First-principles data

According to GGA-PBEsol, magnesium sulfide (MgS$_2$) [Pnnm] has a V/N of 19.1 Å^3/atom.
According to GGA-PBEsol, the Ba-Ag-Al compound BaAg$_2$Al$_3$ [P6/mmm] has a minimum optical phonon frequency ω$_{min}$ at the Γ point (imaginary modes negative) of 89.54 1/cm, a phonon-limited in-plane resistivity ρ$_{ab}$ at room temperature of 19.59 μΩ cm, a c-axis resistivity due to electron-phonon scattering at room temperature of 12.65 μΩ cm, a total EPC strength λ of 0.369 and an electron MFP at room temperature of 10.30 nm.
According to r²SCAN+rVV10, wolframite-type NiMoO4 [P2/c] (-2.4% uniaxial strain along [100]) (remark: not the ground state) has a net magnetic moment μ of 0.33 μ_B/atom.
At the r²SCANh level, scandium indium gallium nitride (Sc$_2$InGa$_3$N$_6$) [P$\bar{3}$m1] shows a calculated bandgap energy of 2.63 eV.
According to r²SCAN+D3(BJ), TaWSe3S [Pm] (+0.75% biaxial strain in the (001) plane) has a maximum first-shell bond length around tantalum of 2.580 angstrom and an ε$_{zz}$ (z normal to the (001) plane) of -0.248 %.
At the GGA-PBEsol level, potassium indium chloride (KInCl$_2$) [R$\bar{3}$m] shows a V/N of 38.5 Å^3/atom.
According to GGA-PBEsol, RbAsH [P$\bar{1}$] (remark: doubtful: it relaxed to a cell whose proportions differ from the given one's by over 8%) has a V/N of 24.8 Å^3/atom.
At the PET-OMAD-S (machine-learned potential) level, In$_4$GaP$_3$Sb$_2$ [R3m] shows a Hill-averaged shear modulus G$_H$ of 22.38 GPa, a Young's modulus E in the Hill approximation of 58.85 GPa, an elastic constant C$_{11}$ of 82.16 GPa, an elastic constant C$_{12}$ of 37.27 GPa, an elastic constant C$_{13}$ of 33.34 GPa and an elastic constant C$_{33}$ of 105.8 GPa.
According to Stillinger-Weber (force field), ZnCd$_4$S$_2$Se$_3$ [R3m] (-1% equibiaxial strain in (0001)) has a strain energy per atom of 2.136 meV/atom and a mean in-plane stress (negative in compression) of -1.355 GPa.
According to GGA-PBEsol, calcium zinc oxide (Ca$_3$Zn$_5$O$_8$) [P3m1] has a minimum optical phonon frequency ω$_{min}$ at the Γ point (imaginary modes negative) of 23.43 1/cm.
At the HSE level, the Au-Ag-Cu compound Au$_3$AgCu$_2$ [P4/mmm] shows a minimum optical phonon frequency ω$_{min}$ at the Γ point (imaginary modes negative) of 46.88 1/cm.
At the LDA level, Mg$_2$Zn$_2$CdS$_2$Te$_3$ [Cm] (remark: doubtful: it includes the strain energy of another functional's geometry) shows an energy of mixing ΔE$_{mix}$ (reference states: Mg$_2$Cd$_3$S$_2$Te$_3$ and Mg$_2$Zn$_3$S$_2$Te$_3$, both in space group Imm2) of 0.344 meV/atom.